initially bare GaN(10-10), after replacing 2 N by 3 O at 3.0 places per nm², 0.99 nm² cell
functional: r2SCAN+rVV10
remark: from a provisional projection
average Ga-N back-bond ICOHP before surface modification (bonds that stay intact, surface Ga that receives 2 added O): -5.55 eV
mean ICOHP of the intact Ga–N back bonds after modification, for surface Ga bonded to 2 added O: -5.39 eV

H adsorbed on clean ZrN(100), coverage 28.6 nm⁻², simulation cell with a 0.84 nm² cross-section parallel to the surface
functional: r2SCAN+rVV10
remark: a rebuilt layer, which a real surface needn't reach; from a provisional projection
average Zr-N back-bond ICOHP before surface modification (bonds that stay intact, surface Zr that receives 1 added H): -3.20 eV
mean ICOHP of the intact Zr–N back bonds after modification, for surface Zr bonded to 1 added H: -3.52 eV